Calculated properties

Formula & Symmetry & Case & Functional & Remark & Result \\
\hline
baddeleyite (zirconium dioxide) & - & sulfur-on-oxygen substitution, charge +1, spin 1/2, on the O site with 3 Zr at a mean 2.09 Å, about C1 symmetry, nucleus: S with 2 O at 2.34 to 2.60 Å and 4 Zr at 2.45 to 2.94 Å, part of the defect and with the most spin & hybrid DFT (HSE06) & this charge is never the stable one & ³³S NQCC -32.1 MHz; asymmetry of the EFG tensor 0.17; atomic spin population (Voronoi partitioning) 0.549 electrons; s contribution to the site's PAW-sphere spin magnetisation 0.014 electrons; site-projected net spin of p character (PAW sphere) 0.361 electrons; N$_d$↑ − N$_d$↓ in the atom's PAW sphere 0.004 electrons \\
Ni2Si & Pnma & Zr migration by the vacancy mechanism, on Ni's site, paired with a vacancy of Ni, axes b < a < c & DFT (r2SCAN) & - & Bader charge on Zr in the most stable configuration 1.58 e; magnetic moment of Zr in the lowest-energy state 0 μB; ground-state relaxation volume 8.6 Å^3; minimum Zr-Ni distance in the ground state 2.61 Å; minimum Zr-Si distance in the ground state 2.62 Å \\
the reaction Mo(C6H6)2* → Mo(C6H6)* + C6H6* on Mo(110) precovered with 4.6 O per nm² & - & 1.75 nm² cell & harmonic transition-state theory on rev-vdW-DF2 & this method missed its lab check on clean surfaces' barriers; the path may rise further; any barrier to entering the layer is left out; only an estimate, as no saddle converged; may be too fast, as any rise to the separated fragments isn't counted & log10(s$_r$) at 300 °C, with s$_r$ the reactive sticking coefficient without blocking by the layer 0.0 \\
reaction AlH2(Cp)* → AlH(Cp)* + H* on Al-terminated Ni2Al3(10-11) & - & - & r2SCAN+rVV10//rev-vdW-DF2 & the same calculation in rev-vdW-DF2 missed its lab check & E$_{TS}$ relative to the gas-phase reactant -1.94 eV \\